Calculations on an unsaturated bond on a Ge atom bonded to three other Ge atoms, close to the interface of HfO$_{2}$ on Ge(001) (0.7 Å into the Ge from interface 2, the lower (001) face of Ge against HfO2, total charge +1, reaction: Ge-H + H on an anion → bare Ge + H2) with HISS (remark: one path at one site in one model; the H2 is bound to the site; a doubtful saddle; no saddle lies above both ends; not checked against measurements) yield a forward barrier of 2.66 eV. With HSE06 hybrid DFT, we obtain for the nitrogen-on-oxygen substitutional defect in In$_{2}$O$_{3}$ (amorphous) (O site originally coordinated by four In atoms at 2.12, 2.15, 2.17 and 2.47 Å) (remark: a learned potential made the glass; not checked against measurements, and a related check on crystals missed; a single hole may be bound too weakly; one site in one model; includes a lasting rearrangement of the glass) a transition level below conduction band (+1/0) of -0.16 eV and a transition level above valence band (+1/0) of 2.20 eV. Calculations on Pca2₁ Hf$_{0.5}$Zr$_{0.5}$O$_{2}$ with 6.25% Sc on cation sites, compensated by vacancies on 1.56% of O sites ((111)-oriented film at -2% epitaxial strain, biaxial, one Hf$_{15}$Zr$_{15}$Sc$_{2}$O$_{63}$ special quasirandom structure, uniform switching in which polar layers become spacers and vice versa) with GGA-PBEsol (remark: not checked against measurements) yield a switching barrier of 48.1 meV per formula unit, an energy of the reversed state relative to the start, with the dopants left in place of 18.7 meV per formula unit and a spontaneous polarization (half the charge switched along c) of 55.0 μC/cm². With optB88-vdW//rev-vdW-DF2, we obtain for the reaction Sc(Cp)* → Sc(cyclo[CCHCHCHCH])* + H* on Al/Sc-terminated Al3Sc(111) (remark: the same calculation in rev-vdW-DF2 missed its lab check) an activation barrier from the adsorbed reactant of 1.18 eV. Calculations on Si-doped wurtzite Al$_{0.75}$Sc$_{0.25}$N with Si on 6.25% of cation sites and charge-compensating vacancies on 2.08% of cation sites ((0001)-oriented film at -1% biaxial strain, single Al$_{32}$Sc$_{12}$Si$_{3}$N$_{48}$ special quasirandom structure) with r2SCAN+rVV10 yield a density of 3.385 g/cm³, an effective polar phonon frequency (perpendicular to c) of 627 cm-1 and an effective polar phonon frequency (along c) of 526 cm-1. With RPBE//rev-vdW-DF2, we obtain for the reaction Hf(cyclo[CCHCHCHCH])* → Hf* + cyclo[CCHCHCHCH]* on Hf/N-terminated HfN(100) (remark: this method puts whole depositions too far uphill; the program warned about an electronic state) a reaction energy (each species adsorbed separately) of 1.81 eV. Calculations on an O atom (bonded to 1 In, 2 Ga and 1 Zn at 1.88 to 2.10 Å) in a-In–Ga–Zn–O with cation ratio In:Ga:Zn = 2:2:1 (defect-free, melt-quenched sample 7) with HSE06 on r2SCAN geometries (remark: such values missed their lab check; a learned potential made the glass) yield a quadrupole coupling C_Q of ¹⁷O of 4.04 MHz. With r2SCAN meta-GGA, we obtain for interstitial Pd (Pd$_{\mathrm{i}}$) in AlPd (P2$_{1}$3, No. 198) a relaxation volume (216-site supercell) of 25.0 Å³, a distance from the defect atom to the nearest Al atom of 2.25 Å and a Bader charge of the Pd defect atom of -1.66 e. With LAK on r2SCAN geometries, we obtain for an In atom (bonded to 6 O; 2.63 Å from the defect) at interstitial H (charge +1; as a hydroxyl; nearest metals Zn at 2.5 Å, Zn at 2.5 Å, In at 2.6 Å, In at 2.8 Å and In at 3.1 Å) in amorphous InGaZnO4 (remark: such values missed their lab check, which had only other elements; a learned potential made the glass; includes a lasting rearrangement of the glass) a quadrupole coupling C_Q of ¹¹⁵In of 266 MHz. With rev-vdW-DF2//r2SCAN+rVV10, we obtain for the reaction Ru(tmm)(CO)3 → Ru(tmm)(CO)2* + CO* (Ru(tmm)(CO)3 = tricarbonyl(trimethylenemethane)ruthenium) at a full inhibitor layer of pyridine (bound by pyridine → pyridine*; 2.5 per nm²), less one molecule per cell, on clean Ru(0001) surface (1.57 nm² supercell) (remark: not checked against measurements) a transition-state energy (relative to the separated reactants) of -3.10 eV, a shift of the transition-state energy by the inhibitor (inhibited less uninhibited surface, each at its best site) of 0.24 eV and a reaction energy (from the separated reactants to the adsorbed products) of -3.13 eV. Calculations on the reaction HfI4 → HfI3* + I* at a full inhibitor layer of butanethiol (bound by BuSH → C4H9* + S* + ½ H2; 2.7 per nm²), less one molecule per cell, on clean W(110) surface (1.48 nm² supercell) with optB88-vdW//r2SCAN+rVV10 (remark: not checked against measurements; from a constrained structure, not a true saddle; the inhibitors move aside, over an unknown barrier) yield a transition-state energy (relative to the separated reactants) of -3.27 eV, an activation barrier (from the adsorbed state) of -0.02 eV and a shift of the transition-state energy by the inhibitor (inhibited less uninhibited surface, each at its best site) of 1.20 eV. Calculations on the NiSi$_{2}$(111) slab with one Sb atom substituted at the Ni site 3.8 Å below its Si-terminated surface with r2SCAN+rVV10 on rescaled rev-vdW-DF2 geometries (remark: the same calculation in rev-vdW-DF2 missed its lab check on pure metals; metastable, as a structure with a displaced host atom lies lower) yield a substitution energy (Sb taken from gaseous SbH3 minus 3/2 H2, Ni returned to ferromagnetic solid Ni) of 4.80 eV.